Calculated properties

- BiS2Sc3Se2Te2, two-dimensional crystal: revTPSS (remark: doubtful) E_vac − E_VBM 5.85 eV
- trigonal Ba3CaO9Ru2 (P-3m1), Va_Ba[0] defect (site 1 of 2), 30-atom cell, chemical potentials of the pure elements: r2SCAN meta-GGA (remark: doubtful: it includes the strain energy of another functional's geometry) defect formation energy 7.24 eV
- Mg2Ir5NiB2 (P4/mbm): DFT (PBEsol) density of electronic states g(E) within roughly 0.4 eV on either side of the Fermi level 0.617 states/eV per atom
- orthorhombic CHfTi (Cmmm): DFT (PBE) softest optical mode frequency at q = 0 (negative if unstable) 69.13 cm-1
- Al2SbAs (P-4m2): DFT (PBE) mean atomic volume 26.8 Å3/atom
- orthorhombic B2FeTi (Pmn2_1), Fe_Ti[0] defect, 32-atom cell, chemical potentials of the pure elements: DFT (PBE) (remark: not the ground state) defect formation energy 1.41 eV
- Bi2Sb2Se3TeS2 (Cm): HSE06 hybrid DFT theoretical band-gap energy 0.57 eV
- monoclinic GeSnTe2 (Pm): PET-OMAD-S (machine-learned potential) formation energy referenced to the R3m phases of GeTe and SnTe 22.43 meV per atom